tetragonal Pb4SnSTe4 (I4/mmm), [001] axis strained by -2.4%, remaining dimensions unchanged
functional: DFT (PBEsol)
E_strain: 8.150 meV/atom
longitudinal stress in uniaxial tension (+) or compression (−): -3.592 GPa

tetragonal MnNi6In (P4/mmm)
functional: PBEsol+DMFT
largest paramagnetic-state d-shell local moment at long times: 3.350 Bohr magnetons
maximum equal-time d-shell moment: 3.561 Bohr magnetons

orthorhombic KLaHf2O6 (Amm2), at p = 5 GPa
functional: DFT (PBEsol)
unit-cell parameter a: 8.160 Å
lattice parameter b: 5.692 Å
cell parameter along the c axis: 5.700 Å
density: 7.915 g/cm^3
mean nearest-neighbour (NN) spacing: 2.166 Å
shortest bond length from K to its first coordination sphere: 2.831 Å

monoclinic ordered AlSb0.6As0.4 (C2)
functional: MACE-MPA-0+D3(BJ) (machine-learned potential)
formation energy per atom: -0.20 eV/atom

CrRh6Au (P4/mmm)
functional: DFT (PBEsol)
mean density of states in a window of roughly ±0.2 eV centred on E_F: 1.043 states/eV per atom
spin polarization P close to the Fermi level: 11.51 %
G_Hill: 141.2 GPa
Young's modulus E in the Hill approximation: 360.8 GPa
second-order elastic constant C11: 408.6 GPa
second-order elastic constant C12: 218.9 GPa

monoclinic Ru6Al4SiGe (C2/m), +1% axial strain in the [100] direction
functional: DFT (r2SCAN)
R(589 nm): 25.05 %
real part of the complex refractive index at 589 nm: 2.361
absorption index k at 589 nm: 1.142
real part of the complex refractive index at 193 nm: 2.634
absorption index k at 193 nm: 1.167

orthorhombic Ba2Fe3O5 (Immm)
functional: DFT (PBEsol)
volume: 13.5 Å^3/atom

orthorhombic Ag7In (Fmmm)
functional: rev-vdW-DF2
mean density of states in a window of roughly ±0.2 eV centred on E_F: 0.283 states/eV per atom

tetragonal TaPt2Ni (I4/mmm)
functional: rev-vdW-DF2
formation energy per atom: -0.67 eV/atom

orthorhombic Cr2RuPt (Pmmm)
functional: SevenNet-0 (machine-learned potential)
G_Hill: 54.74 GPa
Young's modulus E in the Hill approximation: 153.0 GPa
largest normal-mode wavenumber at the simulation cell's Brillouin-zone center: 232.4 cm-1
VRH Poisson's ratio: 0.398
longitudinal acoustic velocity (polycrystalline average): 5.101 km/s
polycrystalline shear wave velocity: 2.103 km/s

rhombohedral Cu4Co8Sn3Si (R-3m), at p = 8 GPa
functional: vdW-DF2
calculated energy gap: 0.00 eV

trigonal Co6NiTa2Sn2 (P3m1)
functional: hybrid DFT (HSE06)
formation energy per atom: 0.39 eV/atom

Zr4RuSi4 (C2/m), +3.6% shear strain between [010] and [001]
functional: revTPSS
calculated energy gap: 0.00 eV

rhombohedral Pt5Ni3 (R-3m)
functional: SevenNet-0 (machine-learned potential)
formation energy per atom: -0.01 eV/atom

tetragonal Ni7Ga (I4/mmm)
functional: BLYP
mean density of states in a window of roughly ±0.2 eV centred on E_F: 1.274 states/eV per atom
spin polarization P close to the Fermi level: -68.47 %
largest local magnetic moment (spin contribution): 0.457 Bohr magnetons

hexagonal Zr6GeSb2 (P-62c)
functional: PET-MAD-S 1.6 (machine-learned potential)
volume: 22.1 Å^3/atom

C8H12O4 (P-1)
functional: r²SCAN+D3(BJ)-ATM
remark: doubtful
hole effective mass (harmonic mean over directions): 2.495 mₑ

orthorhombic RaAg2SiS4 (I222), using the RaAg2SiSe4 cell parameters
functional: hybrid DFT (HSE06)
calculated energy gap: 2.03 eV

tetragonal HfMgTi2P2 (I4mm)
functional: revTPSS
remark: doubtful: it includes the strain energy of another functional's geometry
formation energy per atom: -0.87 eV/atom

tetragonal Ta4RhSi (I422)
functional: DFT (PBEsol)
density: 14.50 g/cm^3
mean nearest-neighbour (NN) spacing: 2.619 Å
unit-cell parameter a: 6.230 Å
cell parameter along the c axis: 5.046 Å
Si-site bond length averaged over the 10 nearest neighbours: 2.638 Å

tetragonal Mg2Hf2Sc (I4/mmm)
functional: SevenNet-0 (machine-learned potential)
second-order elastic constant C44: 19.78 GPa
VRH Poisson's ratio: 0.410
longitudinal acoustic velocity (polycrystalline average): 3.629 km/s
polycrystalline shear wave velocity: 1.415 km/s
Debye temperature (elastic): 168.7 K

monoclinic Cu2I4BrCl (Pm)
functional: DFT (r2SCAN)
volume: 31.7 Å^3/atom

ZnAl4Sb4S (R3m)
functional: rev-vdW-DF2
average electron effective mass: 0.12 mₑ

B2 LuZn (Pm-3m), -2.4% (001) biaxial strain, out-of-plane dimension fixed
functional: rev-vdW-DF2
calculated energy gap: 0.00 eV